Computed values

niobium tungsten silicide (Nb4WSi3) (I4/mcm) by r²SCAN → Bader volume averaged over Nb sites 14.5 Å3, Bader volume averaged over W sites 16.7 Å3, Bader volume averaged over Si sites 16.8 Å3
barium calcium platinum silicide (BaCaPtSi3) (Fmmm) by r²SCAN → Bader volume averaged over Ba sites 25.4 Å3, Bader volume averaged over Ca sites 15.1 Å3, Bader volume averaged over Pt sites 32.1 Å3, Bader volume averaged over Si sites 22.8 Å3
Ba4PtSBr2 (P2/m) by r2SCAN+rVV10 → Bader volume averaged over Ba sites 29.6 Å3, Bader volume averaged over Pt sites 44.0 Å3, Bader volume averaged over S sites 36.9 Å3, Bader volume averaged over Br sites 42.2 Å3
intermetallic Sc2NiPt (Amm2) by r²SCAN → Bader volume averaged over Sc sites 11.2 Å3, Bader volume averaged over Ni sites 21.0 Å3, Bader volume averaged over Pt sites 27.2 Å3
intermetallic CoPt9In2 (P4/mmm) by r²SCAN → Bader volume averaged over Co sites 9.8 Å3, Bader volume averaged over Pt sites 16.9 Å3, Bader volume averaged over In sites 12.7 Å3
cesium protactinium osmium oxide (CsPaOsO6) (Imma) by r²SCAN → Bader volume averaged over Cs sites 38.6 Å3, Bader volume averaged over Pa sites 15.9 Å3, Bader volume averaged over Os sites 9.9 Å3, Bader volume averaged over O sites 15.3 Å3
Li3MnV4O12 (P1) by r2SCAN+U → Bader volume averaged over Li sites 3.5 Å3, Bader volume averaged over Mn sites 9.6 Å3, Bader volume averaged over V sites 7.7 Å3, Bader volume averaged over O sites 16.2 Å3
intermetallic Ag3GaAl4 (Pmn2_1) by r²SCAN → Bader volume averaged over Ag sites 22.3 Å3, Bader volume averaged over Ga sites 19.2 Å3, Bader volume averaged over Al sites 13.3 Å3
CsH2Te (Cmcm) by r2SCAN+rVV10 → Bader volume averaged over Cs sites 40.0 Å3, Bader volume averaged over H sites 8.6 Å3, Bader volume averaged over Te sites 50.3 Å3
lanthanum platinum antimonide (LaPt2Sb2) (P2_1/m) by r²SCAN → Bader volume averaged over La sites 22.9 Å3, Bader volume averaged over Pt sites 24.1 Å3, Bader volume averaged over Sb sites 22.0 Å3
tantalum iridium silicide (Ta2IrSi2) (C2/m) by r²SCAN → Bader volume averaged over Ta sites 14.5 Å3, Bader volume averaged over Ir sites 20.6 Å3, Bader volume averaged over Si sites 12.9 Å3
intermetallic La5PdAg2 (Pbam) by r²SCAN → Bader volume averaged over La sites 27.4 Å3, Bader volume averaged over Pd sites 33.2 Å3, Bader volume averaged over Ag sites 34.0 Å3
RbCrP2Se3S4 (C2) by r2SCAN+rVV10 → Bader volume averaged over Rb sites 28.5 Å3, Bader volume averaged over Cr sites 10.2 Å3, Bader volume averaged over P sites 12.3 Å3, Bader volume averaged over Se sites 31.5 Å3, Bader volume averaged over S sites 29.8 Å3
Ba2Sr4Bi3F2 (I4/mmm) by r2SCAN+rVV10 → Bader volume averaged over Ba sites 33.7 Å3, Bader volume averaged over Sr sites 20.5 Å3, Bader volume averaged over Bi sites 59.9 Å3, Bader volume averaged over F sites 16.7 Å3
Cs2LiPO4 (Cmc2_1) by r²SCAN → Bader volume averaged over Cs sites 33.5 Å3, Bader volume averaged over Li sites 3.1 Å3, Bader volume averaged over P sites 2.9 Å3, Bader volume averaged over O sites 17.2 Å3
SnGeO3 (R-3) by r²SCAN → Bader volume averaged over Sn sites 23.9 Å3, Bader volume averaged over Ge sites 8.0 Å3, Bader volume averaged over O sites 15.5 Å3
intermetallic LaY2Al (Immm) by r²SCAN → Bader volume averaged over La sites 32.8 Å3, Bader volume averaged over Y sites 25.2 Å3, Bader volume averaged over Al sites 37.8 Å3
C15H10O2 (P-1) by r2SCAN+rVV10 → Bader volume averaged over C sites 10.5 Å3, Bader volume averaged over H sites 6.2 Å3, Bader volume averaged over O sites 15.9 Å3
Ba2Zn4Ge3Si (P-4m2) by r²SCAN → Bader volume averaged over Ba sites 25.2 Å3, Bader volume averaged over Zn sites 16.7 Å3, Bader volume averaged over Ge sites 24.4 Å3, Bader volume averaged over Si sites 22.8 Å3
cesium rubidium mercury hydride (Cs2RbHgH5) (I4/mcm) by r²SCAN → Bader volume averaged over Cs sites 39.0 Å3, Bader volume averaged over Rb sites 33.0 Å3, Bader volume averaged over Hg sites 30.8 Å3, Bader volume averaged over H sites 14.8 Å3
Eu2Zn2As3 (C2/m) by r²SCAN → Bader volume averaged over Eu sites 20.2 Å3, Bader volume averaged over Zn sites 15.3 Å3, Bader volume averaged over As sites 29.4 Å3
intermetallic MoPt3Zn2 (P4/mmm) by r²SCAN → Bader volume averaged over Mo sites 12.9 Å3, Bader volume averaged over Pt sites 17.8 Å3, Bader volume averaged over Zn sites 10.4 Å3
molybdenum boride (Mo3B2) (P4/mbm) by r²SCAN → Bader volume averaged over Mo sites 12.9 Å3, Bader volume averaged over B sites 9.1 Å3
lanthanum iron tungsten oxide (LaFeWO6) (Pc) by r2SCAN+U → Bader volume averaged over La sites 17.3 Å3, Bader volume averaged over Fe sites 7.4 Å3, Bader volume averaged over W sites 8.4 Å3, Bader volume averaged over O sites 13.6 Å3
sodium titanium phosphide (Na8TiP4) (Fd-3m) by r²SCAN → Bader volume averaged over Na sites 10.9 Å3, Bader volume averaged over Ti sites 11.1 Å3, Bader volume averaged over P sites 50.1 Å3
AsPSe3 (Ima2) by r2SCAN+rVV10 → Bader volume averaged over As sites 22.3 Å3, Bader volume averaged over P sites 19.9 Å3, Bader volume averaged over Se sites 36.2 Å3
Ca5Al2Ge2N8 (Pbcn) by r²SCAN → Bader volume averaged over Ca sites 12.5 Å3, Bader volume averaged over Al sites 3.9 Å3, Bader volume averaged over Ge sites 9.3 Å3, Bader volume averaged over N sites 17.5 Å3
Sc4SiSeS2 (P2/m) by r²SCAN → Bader volume averaged over Sc sites 11.1 Å3, Bader volume averaged over Si sites 28.8 Å3, Bader volume averaged over Se sites 28.2 Å3, Bader volume averaged over S sites 25.8 Å3
Rh4Si3P (Pm) by r²SCAN → Bader volume averaged over Rh sites 16.2 Å3, Bader volume averaged over Si sites 10.8 Å3, Bader volume averaged over P sites 13.5 Å3
CrPt9Al2 (P4/mmm) by r²SCAN → Bader volume averaged over Cr sites 9.5 Å3, Bader volume averaged over Pt sites 17.5 Å3, Bader volume averaged over Al sites 5.1 Å3
Rb2CdGeCl6 (Fm-3m) by r2SCAN+rVV10 → Bader volume averaged over Rb sites 29.9 Å3, Bader volume averaged over Cd sites 15.3 Å3, Bader volume averaged over Ge sites 15.1 Å3, Bader volume averaged over Cl sites 31.7 Å3
radium protactinium phosphide (Ra2PaP3) (C2/m) by r2SCAN+rVV10 → Bader volume averaged over Ra sites 32.3 Å3, Bader volume averaged over Pa sites 21.6 Å3, Bader volume averaged over P sites 34.0 Å3